Calculated properties

At the DFT-LDA level, Pd5AuCu8 (Amm2) (remark: doubtful: it includes the strain energy of another functional's geometry) shows an excess enthalpy over a mechanical mixture of I4/mmm Au$_3$Cu$_4$ and I4/mmm Pd$_3$Cu$_4$ of -11.13 meV per atom.